DFT results

1. reaction Rh(C2H4)2(acac)* → Rh(C2H4)(acac)* + C2H4* on Rh(111) precovered with 10.2 O per nm², 1.57 nm² cell, acac: acetylacetonate: r2SCAN+rVV10//rev-vdW-DF2 (remark: the same calculation in rev-vdW-DF2 missed its lab check on clean surfaces' barriers; the energy of spin polarization is rev-vdW-DF2's; includes a transfer of charge that depends on the cell, and is probably overstated; the slab's lower magnetic state isn't used) activation energy from the adsorbed reactant 1.16 eV
2. reaction Ni(CH2CHCH2)(Cp)* → Ni(cyclo[CCHCHCHCH])(CH2CHCH2)* + H* on Al-terminated Ni2Al3(10-11): r2SCAN+rVV10//rev-vdW-DF2 (remark: the same calculation in rev-vdW-DF2 missed its lab check; the path may rise further; only an estimate, as no saddle converged) activation energy from the adsorbed reactant 0.09 eV, E$_{a}$,app (from the gas-phase reactant) -1.18 eV
3. the reaction CCCHCHCC* → CCHCHCC* + C* on Ir(100): r2SCAN+rVV10//rev-vdW-DF2 (remark: the same calculation in rev-vdW-DF2 missed its lab check) activation energy from the adsorbed reactant 1.42 eV
4. reaction Ru(acac)2(CO)$_{2}$* → Ru(acac)(CO)$_{2}$* + acac* on Ru(10-15) precovered with 4.1 CH$_{3}$ per nm², 1.69 nm² cell, acac: acetylacetonate: RPBE//rev-vdW-DF2 (remark: DFT didn't follow the whole path; the reactant is unbound in this method, so this means little) activation energy from the adsorbed reactant 1.24 eV
5. CH$_{3}$CH$_{2}$CH$_{3}$_ads → CH$_{3}$CH$_{2}$CH$_{2}$_ads + H_ads on aluminum-terminated NiAl(100): rev-vdW-DF2 (remark: this method missed its lab check) activation energy from the adsorbed reactant 0.93 eV, E$_{a}$,app (from the gas-phase reactant) 0.65 eV
6. reaction AlH(N(CH3)3)* → Al(N(CH3)3)* + H* on Al/Cu-terminated η2-CuAl(001) (axes b < c < a): optB88-vdW//rev-vdW-DF2 (remark: the same calculation in rev-vdW-DF2 missed its lab check) activation energy from the adsorbed reactant 0.67 eV
7. Pt(CO)$_{2}$* → Pt(CO)* + CO* on Pt(111): optB88-vdW//rev-vdW-DF2 (remark: the same calculation in rev-vdW-DF2 missed its lab check) activation energy from the adsorbed reactant 0.13 eV
8. reaction [CH3][N]1[Si]2[N]([CH3])[C]12[CH3]* → cyclo[C(CH3)(NCH3)N(CH3)Si]* on Ni/Si-terminated NiSi(010) (axes b < a < c): rev-vdW-DF2 (remark: this method missed its lab check; further bonds break past the saddle) activation energy from the adsorbed reactant 0.31 eV
9. dissociation of adsorbed Al(CH$_{3}$CH(CH$_{2}$)CH$_{3}$)F$_{2}$ into adsorbed Al(CH$_{3}$CH(CH$_{2}$)CH$_{3}$)F and F on Al/Ru-terminated RuAl(110): rev-vdW-DF2 (remark: this method missed its lab check; the top lies below the separated reactants or products) activation energy from the adsorbed reactant 0.42 eV, E$_{a}$,app (from the gas-phase reactant) -1.48 eV
10. reaction AlH(CH3)2* → AlH(CH3)* + CH3* on Al-terminated γ-TiAl(110) precovered with 4.4 N(CH3)2 per nm², 1.37 nm² surface supercell: optB88-vdW//rev-vdW-DF2 (remark: the same calculation in rev-vdW-DF2 missed its lab check on clean surfaces' barriers; the layer rearranges into a higher form than its reference, and a lower one may exist; an adsorbed state may be short-lived; only an estimate, as no saddle converged; further bonds break past the saddle) activation energy from the adsorbed reactant 0.64 eV
11. the reaction Co(tmeda)Cl2* → CoCl2* + tmeda* on Si-terminated CoSi2(111), tmeda: tetramethylethylenediamine: RPBE//rev-vdW-DF2 activation energy from the adsorbed reactant 0.47 eV, E$_{a}$,app (from the gas-phase reactant) 0.17 eV
12. the reaction Hf(cyclo[CCHCHCHCH])CpCl2* → HfCpCl2* + cyclo[CCHCHCHCH]* on Hf/N-terminated HfN(100): optB88-vdW//rev-vdW-DF2 (remark: the same calculation in rev-vdW-DF2 missed its lab check; the saddle is mainly another motion than the bond's breaking) activation energy from the adsorbed reactant 1.24 eV
13. the reaction AlH3(N(CH3)3)* → AlH3* + N(CH3)3* on Al-terminated Al3Ta(110) precovered with 7.2 Br per nm², 1.4 nm² cell: r2SCAN+rVV10//rev-vdW-DF2 (remark: the same calculation in rev-vdW-DF2 missed its lab check on clean surfaces' barriers; the surface itself rearranges; the layer has a lower arrangement that the search missed; may include a further rebuilding of the surface; the saddle is mainly another motion than the bond's breaking) activation energy from the adsorbed reactant 0.78 eV
14. the reaction Co(acac)3* → Co(CH3C(O)CHC(CH2)O)(acac)2* + H* on Co/Si-terminated CoSi(100) precovered with 14.1 Si per nm², 1.56 nm² cell, acac: acetylacetonate: RPBE//rev-vdW-DF2 (remark: the surface itself rearranges; the reactant is unbound in this method, so this means little) activation energy from the adsorbed reactant 0.73 eV
15. reaction TaH2(NH3)Cp2* → TaH2Cp2* + NH3* on N-terminated ε-TaN(10-11): optB88-vdW//rev-vdW-DF2 (remark: the same calculation in rev-vdW-DF2 missed its lab check; an adsorbate's ring lies on the surface, and has nearly left its metal) activation energy from the adsorbed reactant 0.68 eV
16. the reaction Sc(MeCp)3* → Sc(cyclo[C(CH2)CHCHCHCH])(MeCp)2* + H* on Sc/Si-terminated ScSi(010) (axes c < a < b): RPBE//rev-vdW-DF2 (remark: an adsorbed state has a lower form, perhaps behind a barrier) activation energy from the adsorbed reactant 1.00 eV
17. dissociation step *Ti(HI)(NH)I$_{3}$ → *Ti(NH)I$_{3}$ + *HI on the (100) facet of TiN terminated by both N and Ti: RPBE//rev-vdW-DF2 (remark: the top lies below the separated reactants or products) activation energy from the adsorbed reactant -0.03 eV
18. reaction Cu(iPr-amd)* → Cu(CH3CH(CH3)NC(CH3)NC(CH3)CH3)* + H* on Al/Cu-terminated θ-CuAl2(101), iPr-amd: N,N'-diisopropylacetamidinate: rev-vdW-DF2 (remark: this method missed its lab check) activation energy from the adsorbed reactant 1.51 eV, E$_{a}$,app (from the gas-phase reactant) -2.96 eV
19. hydrogen transfer from adsorbed SiHF$_{2}$ to the Si-terminated HfSi(210) surface (b < c < a setting) to form adsorbed SiF$_{2}$: RPBE//rev-vdW-DF2 activation energy from the adsorbed reactant 0.30 eV
20. decomposition of chemisorbed or physisorbed H$_{2}$O to surface-bound OH and H on Si/Ti-terminated Ti$_{5}$Si$_{3}$(0001): optB88-vdW//rev-vdW-DF2 (remark: the same calculation in rev-vdW-DF2 missed its lab check; the program warned about an electronic state) activation energy from the adsorbed reactant 0.26 eV, E$_{a}$,app (from the gas-phase reactant) -0.65 eV
21. the reaction SiH2I2* → SiH2I* + I* on Si-terminated tetragonal MoSi2(112) precovered with 4.0 N(CH3)2 per nm², 1.24 nm² cell: RPBE//rev-vdW-DF2 (remark: the barrier may be too high, as the path starts above the reactants' lowest state; the surface itself rearranges; the layer rearranges into a higher form than its reference, and a lower one may exist; DFT didn't follow the whole path; the reactant is unbound in this method, so this means little) activation energy from the adsorbed reactant 2.70 eV
22. the reaction Sc(acac)3* → Sc(acac)2* + acac* on Al/Sc-terminated Al3Sc(111) precovered with 3.4 C2H5 per nm², 2.03 nm² cell, acac: acetylacetonate: rev-vdW-DF2 (remark: this method missed its lab check on clean surfaces' barriers; the layer rearranges into a higher form than its reference, and a lower one may exist; DFT didn't follow the whole path) activation energy from the adsorbed reactant 0.85 eV
23. the reaction AlH2(Cp)* → AlH2* + (Cp)* on Al/Rh-terminated RhAl(110): RPBE//rev-vdW-DF2 (remark: an adsorbate's ring lies on the surface, and has nearly left its metal) activation energy from the adsorbed reactant 0.24 eV
24. the reaction Mo(NH)(PF3)3* → Mo(NH)(PF3)2* + PF3* on Mo/N-terminated β-Mo2N(001): optB88-vdW//rev-vdW-DF2 (remark: the same calculation in rev-vdW-DF2 missed its lab check; only an estimate, as no saddle converged) activation energy from the adsorbed reactant 0.04 eV
25. the reaction Co(CO)4* → Co(CO)3* + CO* on Al/Co-terminated CoAl(110) precovered with 2.2 CH3CH(CH2)CH3 per nm², 0.91 nm² cell: RPBE//rev-vdW-DF2 (remark: it may split as it lands) activation energy from the adsorbed reactant 0.04 eV
26. NH$_{2}$ dissociation to NH + H on Mo(321) with 14.4 preadsorbed NH per nm², 1.11 nm² surface supercell: RPBE//rev-vdW-DF2 (remark: the barrier may be too high, as the path starts above the reactants' lowest state; the layer rearranges into a higher form than its reference, and a lower one may exist; the search may have missed a lower arrangement of the layer) activation energy from the adsorbed reactant 1.74 eV, E$_{a}$,rev (from separately adsorbed products) 1.61 eV, TS energy shift, covered minus clean surface, gas-referenced 1.08 eV